Calculated properties

compound & symmetry & system & method & remark & result \\
\hline
GeSi5C6 & P31m & (11-20) surface & r2SCAN+rVV10 & - & surface energy 2.8 J/m2 \\
BiCuO2 & P21/m & - & r²SCAN & - & bulk modulus 49 GPa \\
SrLaHfIrO6 & Pc & - & r²SCAN & - & volume 13 Å³/atom \\
Al2Ge5O13 & P-1 & - & r2SCAN+rVV10 & - & bulk modulus 248 GPa \\
CsRbLa2Th2Ti2O12 & P4mm & - & r²SCAN & - & density 6.62 g/cm³; energy above competing phases 39 meV/atom; cohesive energy 6.71 eV/atom \\
PbTiO4 & Pca21 & - & r2SCAN+rVV10 & - & formation energy -2.2 eV/atom \\
CdAl2SiP4 & Pc & (1 0 0) slab & r2SCAN+rVV10 & may be polar & surface energy 1.0 J/m2 \\
Ba3SrBi2RhIrO10 & C2 & (0 0 1) slab & HSE06, as a correction to r2SCAN & from the mean of two faces 0.4 eV apart & ionisation energy by HSE06 3.01 eV; electron affinity by HSE06 1.64 eV \\